## AuMnAg2Cl8 (P-1, No. 2)
r2SCAN+U results
quadrupole asymmetry parameter for silver: 0.34
electric field gradient (EFG) V_zz at manganese nuclei: 3.91 ×10²¹ V/m²
Mn quadrupolar coupling constant C_Q (absolute value): 31.2 MHz
highest ν_NQR(Mn): 8.98 MHz